DFT results

* bare a-InGaZnO4, F atom (in C5HF6O2; bonded to C; one of 6 alike) of reacted hexafluoroacetylacetone (enol) (split into C5HF6O2 (on In and Zn) and H (on O)), coverage = 0.86/nm2: HSE06 ΔSCF on r2SCAN+rVV10 geometries (remark: not checked against measurements; one small patch, and a learned potential made the glass; other products may be lower) core-level F 1s binding-energy shift relative to F bonded to C in gaseous Hhfac, a mean over 6 such atoms -0.64 eV
* clean Ge(100)-p(2×2) with buckled dimers, F atom (bonded to W; one of 5 alike) of intact adsorbed WF6, coverage = 0.78/nm2: r2SCAN ΔSCF on r2SCAN+rVV10 geometries (remark: not checked against measurements; partly dissociated, with a bond stretched by over 18%; less sure, as electrons probably drifted into a level that the hole pulls down) F 1s binding energy shift relative to F bonded to W in gas-phase WF6 -3.45 eV, final-state contribution to the F 1s core-level shift relative to F bonded to W in gas-phase WF6 -2.03 eV
* fluorinated wurtzite ZnO(10-10) with 11.9 F per nm², F atom (bonded to C; one of 6 alike) of intact adsorbed hexafluoroacetylacetone (enol), coverage = 0.75/nm2: HSE06 ΔSCF on r2SCAN+rVV10 geometries (remark: not checked against measurements; the surface is metastable, as it has a lower form; at best metastable, as a reacted form is lower; a bond of the surface opens) core-level F 1s binding-energy shift relative to F bonded to C in gaseous Hhfac, a mean over 6 such atoms 0.21 eV
* hydroxylated monoclinic HfO2 (001) facet with 7.6 μ-OH groups per nm², F atom (bonded to Hf of the surface) of reacted F2 (split into 2 × F (on Hf)), coverage = 0.95/nm2: r2SCAN ΔSCF on r2SCAN+rVV10 geometries (remark: not checked against measurements; other products may be lower) F 1s binding energy minus that of F bonded to F in gaseous F2 -8.18 eV, initial-state contribution to the F 1s core-level shift relative to F bonded to F in gas-phase F2 -5.31 eV, final-state contribution ΔE_final to the F 1s BE shift from F bonded to a neighboring F in gaseous F2 -2.87 eV